Q: What does AM05 give for Ta₂LiNaO₆ [R3, #146]?
A: The harmonic average of the effective mass of holes over crystal directions is 2.646 mₑ.